With r2SCAN+rVV10//rev-vdW-DF2, we obtain for the reaction Ni(acac)2* → Ni(acac)* + acac* on Al/Ni-terminated NiAl(110) precovered with 4.9 C2H5 per nm² (1.64 nm² cell, acac: acetylacetonate) (remark: the same calculation in rev-vdW-DF2 missed its lab check on clean surfaces' barriers; the layer rearranges into a higher form than its reference, and a lower one may exist; getting through the layer probably has a higher barrier; DFT didn't follow the whole path; the top lies below the separated reactants or products) a forward barrier E_a,fwd, referenced to the adsorbed reactant of -0.14 eV and a TS energy vs. gas-phase reactant of -0.95 eV.

Calculations on acac ligand detachment from Ir(acac)3* to give Ir(acac)2* + acac* on Ir(111) with Zn preadsorbed at 15.5 × 10¹⁴ atoms/cm² (1.61 nm² cell, acac: acetylacetonate) with RPBE//rev-vdW-DF2 (remark: the reactant is unbound in this method, so this means little) yield a forward barrier E_a,fwd, referenced to the adsorbed reactant of 3.52 eV.